First-principles data

americium in P63/mmc / r2SCAN / states at the Fermi level: 1.02 per eV per atom